We ran PBEsol on PtBi₂ (space group P-3m1) and found that its N(E) within ~0.4 eV of EF is 0.563 states/eV per atom. We ran PET-OMAD-S (machine-learned potential) on Ti₂WSi₂ (space group P4/mbm) and found that its VRH shear modulus G is 116.4 GPa, its Young's modulus E in the Hill approximation is 287.4 GPa, its elastic constant C11 is 353.1 GPa, its elastic constant C12 is 135.9 GPa, its elastic constant C13 is 106.3 GPa and its elastic constant C33 is 250.2 GPa. We ran PBEsol+DMFT on Fe₄CoPd₂Ni (space group P4/mmm) and found that its highest long-lived on-site d-electron moment in the paramagnetic (PM) phase is 2.371 μB and its maximum equal-time d-shell moment is 2.666 μB. We ran HSE03 on a neutral N interstitial in MnIr8 (space group I4/mmm) (27-atom cell) and found that its N(E) within ~0.4 eV of EF is 0.651 states/eV per atom, its spin polarisation near the Fermi level is 15.25 %, its total magnetization of the cell is 3.051 μB and its maximum spin magnetic moment on a single atom is 3.817 μB.